DFT results

When the Bi_Y defect (12-fold site) in Y8Te (P-62m) (1 in 24) is calculated with DFT (r2SCAN), the substitution energy is -0.7 eV. When the (10-10) surface of HCoO2 (R-3m) (8.2 Å film) is calculated with HISS (remark: doubtful: it includes the strain energy of another functional's geometry), the surface energy is 3.4 J/m².